Simulation summary

DFT-PBEsol predicts that a neutral O vacancy (site 2 of 4) in LiNiSO4F (P-1) (32-atom cell) has a theoretical gap between filled and empty levels of 0.747 eV. HISS gives N substituting for P (site 1 of 2) in SrV2P4O14 (P-1) (1 in 8) a theoretical gap between filled and empty levels of 2.848 eV, a net spin moment of the cell of 8 μB and a largest spin moment on one atom of 1.646 μB. HSE03 predicts that a ruthenium atom occupying a lithium lattice site in lithium lanthanum iron oxide LiLa2FeO6 (R-3) (1 in every 4 substituted) (remark: not the ground state) has a theoretical gap between filled and empty levels of 1.878 eV, a net spin moment of the cell of 17 μB and a largest spin moment on one atom of 3.346 μB. DFT-PBEsol predicts that a nickel atom occupying a cadmium lattice site in cadmium arsenide CdAs2 (I4122) (1 in every 8 substituted) has a theoretical gap between filled and empty levels of 0.000 eV. DFT-PBEsol predicts that a neutral antimony-site vacancy (next to 1 Al and 3 Ga) in ordered In0.2Ga0.6Al0.2Sb (P1) (cell size N_atoms = 30) has a theoretical gap between filled and empty levels of 0.000 eV. rVV10 gives a neutral tellurium antisite on the gallium site (site 6 of 8) in ordered GaTe0.125Se0.625S0.25 (P1) (cell size N_atoms = 32) a theoretical gap between filled and empty levels of 0.000 eV. DFT-HSE06 gives a neutral oxygen-site vacancy in H6Cu3ZnO6Cl2 (P-3m1) (cell size N_atoms = 36) a theoretical gap between filled and empty levels of 1.826 eV, a net spin moment of the cell of 4 μB and a largest spin moment on one atom of 0.771 μB. r²SCAN+D3(BJ) predicts that a neutral ruthenium antisite on the barium site (9-fold site) in 6H-perovskite Ba3LaRu2O9 (cell size N_atoms = 30) (remark: doubtful: the cell's symmetry or starting geometry may have kept it from a lower structure) has a theoretical gap between filled and empty levels of 0.000 eV. B1WC predicts that a germanium atom occupying a tellurium lattice site in mercury telluride HgTe (F-43m) (1 in every 27 substituted) (remark: doubtful) has a theoretical gap between filled and empty levels of 0.143 eV and a net spin moment of the cell of 2 μB. DFT-HSE06 predicts that Cu substituting for Zn in BaZnPb (P63/mmc) (1 in 8) has a theoretical gap between filled and empty levels of 0.000 eV. TM predicts that pilsenite (Bi4Te3) (R-3m) (remark: doubtful: the k-points may have missed a band edge, or a crossing of bands) has a theoretical gap between filled and empty levels of 0.043 eV. DFT (LDA) gives a silicon atom occupying a phosphorus lattice site (site 1 of 2) in ordered InP0.5As0.25Sb0.25 (I-4) (1 in every 10 substituted) a theoretical gap between filled and empty levels of 0.000 eV. DFT-PBEsol gives a neutral Se vacancy (site 3 of 3) in Sn2GeSe3 (P3m1) (24-atom cell) a theoretical gap between filled and empty levels of 0.000 eV. DFT-PBEsol predicts that a neutral ruthenium-site vacancy in intermetallic HfCrRuAl (F-43m) (cell size N_atoms = 32) (remark: doubtful: the moment doesn't fit the electron count, so bands are partly filled on this k-mesh) has a theoretical gap between filled and empty levels of 0.000 eV. DFT-PBEsol predicts that a vanadium atom occupying a chromium lattice site in magnesium indium chromium sulfide Mg2InCr3S8 (R-3m) (1 in every 6 substituted) (remark: not the ground state) has a theoretical gap between filled and empty levels of 0.000 eV. DFT-PBEsol gives a neutral silicon-site vacancy (site 1 of 6) in ordered Sn0.1875Ge0.4375Si0.375 (R3m) (cell size N_atoms = 48) (remark: doubtful: it relaxed to a cell whose proportions differ from the given one's by over 8%) a theoretical gap between filled and empty levels of 0.000 eV.